Simulation summary

tetragonal Al4In4PNAs6 (space group I-42m) by TM (remark: doubtful: it includes the strain energy of another functional's geometry) -> formation energy -0.2 eV/atom
rhombohedral Cd5S4Se (space group R-3m) by TM (remark: doubtful: it includes the strain energy of another functional's geometry) -> formation energy -0.6 eV/atom